Calculated properties

According to DFT (PBE), ArCaSiF6 (space group F-43m, #216) has an enthalpy of formation of -3.00 eV/atom.
According to DFT (PBE), OsBe3B (space group Cm, #8) has an enthalpy of formation of -0.01 eV/atom.
At the DFT (r2SCAN) level, NbCo4Be2Si2 (space group I4/mmm, #139) shows a cell volume per atom of 10.5 Å³ per atom.
At the HSEsol level, KSr3SiCl3 (space group Pm-3m, #221) shows a cell volume per atom of 29.6 Å³ per atom.